Computed values

Compound, Case, Functional, Shortest nonbonded C···W distance between adsorbate C and surface W [Å]
benzene adsorbed on bare monoclinic WO3(001), molecularly adsorbed at 0.92 per nm², r2SCAN+rVV10, 3.26